{"compound": "Ni9Nb2Y", "space_group": "R-3m", "method": "r2SCAN", "number of electrons in occupied 4d states per Y atom": 2.4, "mean energy of the filled yttrium 4d states measured from the Fermi level [eV]": -2.83, "number of electrons in occupied 4d states per Nb atom": 4.3, "mean energy of the filled niobium 4d states measured from the Fermi level [eV]": -2.66, "number of electrons in occupied 3d states per Ni atom": 8.8, "mean energy of the filled nickel 3d states measured from the Fermi level [eV]": -2.16}
{"compound": "BiTb3Li4S8", "space_group": "R-3m", "method": "r2SCAN", "number of electrons in occupied 5d states per Tb atom": 1.8, "number of electrons in occupied 6s states per Bi atom": 2.0, "centre of gravity of the occupied Bi 6s states with respect to the top of the valence band [eV]": -9.48, "number of electrons in occupied 6p states per Bi atom": 2.1, "number of electrons in occupied 3p states per S atom": 4.9, "centre of gravity of the occupied S 3p states with respect to the top of the valence band [eV]": -1.97}
{"compound": "SrPd2GaSb", "space_group": "P4/nmm", "method": "r2SCAN", "number of electrons in occupied 4d states per Pd atom": 9.4, "mean energy of the filled palladium 4d states measured from the Fermi level [eV]": -3.27, "number of electrons in occupied 4s states per Ga atom": 1.3, "mean energy of the filled gallium 4s states measured from the Fermi level [eV]": -6.44, "number of electrons in occupied 4p states per Ga atom": 2.2, "mean energy of the filled gallium 4p states measured from the Fermi level [eV]": -2.72}
{"compound": "Ra2TeSe2", "space_group": "I4/mmm", "method": "r²SCAN+rVV10", "number of electrons in occupied 5s states per Te atom": 1.9, "centre of gravity of the occupied Te 5s states with respect to the top of the valence band [eV]": -10.14, "number of electrons in occupied 5p states per Te atom": 4.6, "centre of gravity of the occupied Te 5p states with respect to the top of the valence band [eV]": -1.89, "number of electrons in occupied 4p states per Se atom": 5.2, "centre of gravity of the occupied Se 4p states with respect to the top of the valence band [eV]": -1.64}
{"compound": "C7H11N3O3", "space_group": "P-1", "method": "r²SCAN+rVV10", "number of electrons in occupied 2p states per C atom": 2.5, "centre of gravity of the occupied C 2p states with respect to the top of the valence band [eV]": -6.05, "number of electrons in occupied 1s states per H atom": 0.5, "centre of gravity of the occupied H 1s states with respect to the top of the valence band [eV]": -6.96, "number of electrons in occupied 2p states per O atom": 5.0, "centre of gravity of the occupied O 2p states with respect to the top of the valence band [eV]": -4.36}
{"compound": "AuMg3", "space_group": "P63cm", "method": "r2SCAN", "number of electrons in occupied 5d states per Au atom": 9.8, "mean energy of the filled gold 5d states measured from the Fermi level [eV]": -5.28}
{"compound": "InIrRhTi", "space_group": "I-4m2", "method": "r2SCAN", "number of electrons in occupied 3d states per Ti atom": 2.7, "mean energy of the filled titanium 3d states measured from the Fermi level [eV]": -2.67, "number of electrons in occupied 4d states per Rh atom": 8.4, "mean energy of the filled rhodium 4d states measured from the Fermi level [eV]": -2.85, "number of electrons in occupied 5d states per Ir atom": 8.1, "mean energy of the filled iridium 5d states measured from the Fermi level [eV]": -3.07}
{"compound": "Ga2NiHf6", "space_group": "P-62m", "method": "r2SCAN", "number of electrons in occupied 5d states per Hf atom": 3.0, "mean energy of the filled hafnium 5d states measured from the Fermi level [eV]": -1.66, "number of electrons in occupied 3d states per Ni atom": 8.7, "mean energy of the filled nickel 3d states measured from the Fermi level [eV]": -2.78, "number of electrons in occupied 4s states per Ga atom": 1.1, "mean energy of the filled gallium 4s states measured from the Fermi level [eV]": -6.54}
{"compound": "GaMn2Hf2", "space_group": "P4/mbm", "method": "r2SCAN", "number of electrons in occupied 5d states per Hf atom": 3.1, "mean energy of the filled hafnium 5d states measured from the Fermi level [eV]": -2.20, "number of electrons in occupied 3d states per Mn atom": 5.7, "mean energy of the filled manganese 3d states measured from the Fermi level [eV]": -2.52, "number of electrons in occupied 4s states per Ga atom": 1.2, "mean energy of the filled gallium 4s states measured from the Fermi level [eV]": -6.96}
{"compound": "Zn2Sr3Si4", "space_group": "C2/m", "method": "r2SCAN", "number of electrons in occupied 3d states per Zn atom": 9.9, "mean energy of the filled zinc 3d states measured from the Fermi level [eV]": -7.82, "number of electrons in occupied 3p states per Si atom": 3.7, "mean energy of the filled silicon 3p states measured from the Fermi level [eV]": -2.79}
{"compound": "LiNiCo2F8", "space_group": "Cmmm", "method": "r²SCAN+U", "number of electrons in occupied 3d states per Ni atom": 8.1, "mean energy of the filled nickel 3d states measured from the Fermi level [eV]": -2.67, "number of electrons in occupied 3d states per Co atom": 6.9, "mean energy of the filled cobalt 3d states measured from the Fermi level [eV]": -4.21, "number of electrons in occupied 2p states per F atom": 5.7, "mean energy of the filled fluorine 2p states measured from the Fermi level [eV]": -4.17}
{"compound": "ZnPtPdMn", "space_group": "I-4m2", "method": "r2SCAN", "number of electrons in occupied 3d states per Mn atom": 5.5, "mean energy of the filled manganese 3d states measured from the Fermi level [eV]": -3.46, "number of electrons in occupied 4d states per Pd atom": 9.5, "mean energy of the filled palladium 4d states measured from the Fermi level [eV]": -3.54, "number of electrons in occupied 5d states per Pt atom": 9.2, "mean energy of the filled platinum 5d states measured from the Fermi level [eV]": -3.71}
{"compound": "proustite (silver thioarsenite)", "method": "r2SCAN", "number of electrons in occupied 4d states per Ag atom": 9.8, "centre of gravity of the occupied Ag 4d states with respect to the top of the valence band [eV]": -3.92, "number of electrons in occupied 4s states per As atom": 1.8, "centre of gravity of the occupied As 4s states with respect to the top of the valence band [eV]": -11.12, "number of electrons in occupied 4p states per As atom": 2.8, "number of electrons in occupied 3p states per S atom": 4.7}
{"compound": "ZnIn2Cl4", "space_group": "P21", "method": "r²SCAN+rVV10", "number of electrons in occupied 3d states per Zn atom": 10, "centre of gravity of the occupied Zn 3d states with respect to the top of the valence band [eV]": -6.13, "number of electrons in occupied 5s states per In atom": 1.9, "centre of gravity of the occupied In 5s states with respect to the top of the valence band [eV]": -1.96, "number of electrons in occupied 5p states per In atom": 0.8, "number of electrons in occupied 3p states per Cl atom": 5.5}
{"compound": "Nb4MoRu", "space_group": "P4/mmm", "method": "r2SCAN", "number of electrons in occupied 4d states per Nb atom": 4.1, "mean energy of the filled niobium 4d states measured from the Fermi level [eV]": -2.32, "number of electrons in occupied 4d states per Mo atom": 5.3, "mean energy of the filled molybdenum 4d states measured from the Fermi level [eV]": -2.13, "number of electrons in occupied 4d states per Ru atom": 7.2, "mean energy of the filled ruthenium 4d states measured from the Fermi level [eV]": -3.17}
{"compound": "CdKRbH4", "space_group": "Cmcm", "method": "r2SCAN", "number of electrons in occupied 1s states per H atom": 1.6, "centre of gravity of the occupied H 1s states with respect to the top of the valence band [eV]": -1.39}